First-principles data

Compound, Space group, Case, Method, Density of states within about 0.4 eV of the Fermi level [states/eV per atom]
In2SbTe, P4/mmm, "neutral indium-site vacancy (next to 4 Sb and 2 Te), 32-atom cell", DFT (PBEsol), 0.399